PBEsol gives KAgPo in P4/nmm an enthalpy of formation of -0.45 eV/atom.